At the r2SCAN on HSE06 geometries level, the carbon interstitial next to a substitutional gallium atom in diamond cubic silicon (Fd-3m) (charge 0, spin 1/2, about C2v symmetry, nucleus: Si with 4 Si at 2.34 to 2.36 Å, 5.25 Å from the atom with the most spin, mean of 4 alike) (remark: the isotropic part lacks core polarization) shows a Fermi-contact hyperfine coupling a for silicon-29 of -13.6 MHz and a ²⁹Si anisotropic HFCC A$_{aniso}$ (A∥ = A$_{iso}$ + 2A_aniso) of -1.47 MHz.